Simulation summary

compound	symmetry	theory	computed smallest direct gap [eV]	measured
Li2ZnGeS4	I-42m	HSE06	3.385	Li2ZnGeS4 (β, monoclinic, Pc): band gap 3.49 eV